Computed values

Within r2SCAN+rVV10 with HSE06 band edges, I41/a HfGeO4(001) on I4/mmm Ba2ZrS4(001) is found to have a valence band step from Ba2ZrS4 to HfGeO4 of -2.43 eV and a conduction band step from Ba2ZrS4 to HfGeO4 of 2.45 eV. Within r2SCAN+rVV10, an AuSn(10-11)/TiSe2(0001) stack is found to have a work of separation of 0.69 J/m2, a shortest interfacial contact distance of 2.62 angstrom and a work function of AuSn minus that of TiSe2 of -0.86 eV. As measured, the interface of Si with Ge has a conduction band offset of 0.23 eV (in size, 298 K, n-Ge on p-Si heterojunction, capacitance-voltage) and a valence band offset of 0.22 eV (in size, 298 K, n-Ge on p-Si heterojunction, capacitance-voltage). Within HSE06 with spin–orbit coupling, Ge/Si, strained to Si0.75Ge0.25 (001) is found to have a conduction band step from Ge to Si of -0.548 eV, a valence band step from Si to Ge of 0.926 eV, a calculated Eg(Ge) of 0.583 eV and a calculated Eg(Si) of 0.961 eV. PdCoO2 on β-Ga2O3(001) was studied in DFT (r2SCAN), where its interfacial energy γ equals 0.68 J/m2. Gd3Si5/4H-SiC(0001) was studied in r2SCAN with HSE06 band edges (remark: this method failed its lab check; 4f levels left out), where its φBn equals 1.01 eV and its φBp equals 2.13 eV. Within r2SCAN+rVV10 with HSE06 band edges, Ru(0001) deposited on CaWO4(001) is found to have a φBn of 1.41 eV. Pd(111) deposited on B-terminated TiB2(0001) was studied in r2SCAN+rVV10 (remark: this method failed its lab check), where its work of separation equals 4.51 J/m2, its min(W_sep, 2γ_metal) equals 3.78 J/m2 and its angle of contact equals 0 deg. a film of AgGaTe2(110) on AgAlTe2(110) was studied in r2SCAN+rVV10 with dielectric-dependent hybrid r2SCAN band edges (remark: not checked against measurements), where its valence band step from AgAlTe2 to AgGaTe2 equals 0.34 eV and its conduction band step from AgAlTe2 to AgGaTe2 equals -0.79 eV. Al(110) on top of Sc2O3(110) was studied in r2SCAN+rVV10 with HSE06 band edges (remark: this method failed a lab check: a barrier's change between two metals on one substrate), where its φBn equals 1.18 eV and its φBp equals 4.51 eV. Within r2SCAN+rVV10, P-4m2 HgCdTe2(001) [zincblende (100)] on C2/m Al2O3(100) is found to have a work of separation of 0.28 J/m2, a shortest interfacial contact distance of 3.00 angstrom and an interfacial dipole energy of 0.25 eV. Within r2SCAN+rVV10 with HSE06 band edges, a film of BaBr2(101) on MgSiN2(100) is found to have a valence band step from MgSiN2 to BaBr2 of -0.48 eV and a conduction band step from MgSiN2 to BaBr2 of -0.88 eV. Ti2Ga/GaP(110) was studied in r2SCAN with HSE06 band edges (remark: this method failed its lab check), where its φBn equals 1.08 eV and its φBp equals 1.15 eV. a cubic ZrO2(111)/GaS(0001) stack was studied in r2SCAN+rVV10, where its work of separation equals 0.46 J/m2, its shortest interfacial contact distance equals 3.20 angstrom and its interfacial dipole energy equals 0.70 eV. Within r2SCAN with HSE06 band edges, ScCo/Ge(100) (remark: this method failed its lab check) is found to have a φBn of 0.33 eV and a φBp of 0.32 eV. Within r2SCAN with HSE06 band edges, IrGa on InAlAs2(110) (remark: this method failed its lab check) is found to have a φBn of 0.45 eV and a φBp of 0.91 eV. a film of hexagonal MoTe2(0001) on SnO2(100) was studied in r2SCAN+rVV10 with HSE06 band edges, where its valence band step from SnO2 to MoTe2 equals 2.90 eV and its conduction band step from SnO2 to MoTe2 equals 1.26 eV. Within r2SCAN+rVV10, a LaCuO2(01-12)/orthorhombic SrZrO3(010) stack is found to have a work of separation of 1.17 J/m2, a shortest interfacial contact distance of 2.14 angstrom and an interfacial dipole energy of -0.10 eV. a TiN(100)/FeNi3(100) stack was studied in r2SCAN+rVV10, where its work of separation equals 2.81 J/m2, its shortest interfacial contact distance equals 1.96 angstrom and its work function of TiN minus that of FeNi3 equals -1.81 eV. Within r2SCAN+rVV10, I4/mcm Nb5Si3(101) on P-6m2 WN(0001) is found to have a work of separation of 5.97 J/m2, a shortest interfacial contact distance of 2.52 angstrom and a work function of Nb5Si3 minus that of WN of -1.35 eV. I-42d AgInSe2(101) on R-3m Sb2Te3(0001) was studied in r2SCAN+rVV10, where its work of separation equals 0.25 J/m2, its shortest interfacial contact distance equals 2.99 angstrom and its interfacial dipole energy equals 0.30 eV. Within r2SCAN+rVV10, a Sc2Si2O7(010)/cubic GeTe(111) stack is found to have a work of separation of 0.77 J/m2, a shortest interfacial contact distance of 1.97 angstrom and an interfacial dipole energy of -1.31 eV. In0.75Al0.25As0.875Sb0.125/AlSb on GaSb(110) was studied in HSE06 with spin–orbit coupling, where its conduction band step from In0.75Al0.25As0.875Sb0.125 to AlSb equals 1.143 eV, its valence band step from AlSb to In0.75Al0.25As0.875Sb0.125 equals -0.181 eV, its calculated Eg(In0.75Al0.25As0.875Sb0.125) equals 0.471 eV and its calculated Eg(AlSb) equals 1.433 eV. RhSi/N-terminated diamond(111) was studied in r2SCAN with HSE06 band edges (remark: this method failed its lab check), where its φBn equals 0.72 eV and its φBp equals 4.58 eV. a film of AlInAs2(100) [zincblende (110)] on ZrS3(001) was studied in r2SCAN+rVV10 with HSE06 band edges, where its valence band step from ZrS3 to AlInAs2 equals 1.35 eV and its conduction band step from ZrS3 to AlInAs2 equals 0.78 eV.